Q: What does r2SCAN+rVV10 give for a free-standing (001) film of 6 cation layers cut from polar orthorhombic (Pca21) ZrO2 (polar axis c, 1×2 cell, with 2 × (OH⁻ added on the positive face and H⁺ added on the negative face), doped with 1 Y for Zr and 1 interstitial H per 53 Å² cell, dopants in the outermost cation layer at the polarization's positive face) (remark: this method missed its lab check; includes a lasting rearrangement of the host)?
A: The ΔE_seg of Y from the middle of the slab (favorable if < 0) is -0.997 eV per Y.

Q: What does PBEsol on r2SCAN+rVV10 geometries give for a free-standing (111) film of 6 cation layers cut from polar orthorhombic (Pca21) HfO2 (polar axis c, with 1 × (OH⁻ added on the positive face and H⁺ added on the negative face), doped with 2 Y for Hf and 1 O vacancy per 45 Å² cell, dopants in the outermost cation layer at the polarization's negative face) (remark: the same calculation in r2SCAN+rVV10 missed its lab check; includes a lasting rearrangement of the host)?
A: The ΔE_seg of Y from the middle of the slab (favorable if < 0) is -0.770 eV per Y.

Q: What does PBEsol on r2SCAN+rVV10 geometries give for a free-standing (110) film of 6 cation layers cut from rutile (P42/mnm) GeO2 (2×1 cell, bare, doped with 2 Y for Ge and 1 O vacancy per 36 Å² cell, dopants in the second cation layer) (remark: the same calculation in r2SCAN+rVV10 missed its lab check)?
A: The ΔE_seg of Y from the middle of the slab (favorable if < 0) is -0.076 eV per Y.

Q: What does LDA on r2SCAN+rVV10 geometries give for a vacuum-separated Hf0.5Zr0.5O2 (001) slab containing 6 cation planes and constructed from the antipolar orthorhombic structure (space group Pbca) (indexed on a 10.0 × 5.2 × 5.1 Å cell, Hf and Zr in alternate planes, bare, doped with 2 Y for Hf and 1 O vacancy per 53 Å² cell, dopants in the outermost cation layer) (remark: the same calculation in r2SCAN+rVV10 missed its lab check; includes a lasting rearrangement of the host; includes a rearrangement of a face with the dopants in the middle)?
A: The ΔE_seg of Y from the middle of the slab (favorable if < 0) is -0.690 eV per Y.

Q: What does LDA on r2SCAN+rVV10 geometries give for a free-standing (10-10) film of 6 cation layers cut from wurtzite (P63mc) AlN (3×2 cell, bare, doped with 1 Y for Al per 92 Å² cell, dopants in the outermost cation layer) (remark: the same calculation in r2SCAN+rVV10 missed its lab check)?
A: The ΔE_seg of Y from the middle of the slab (favorable if < 0) is -2.059 eV per Y.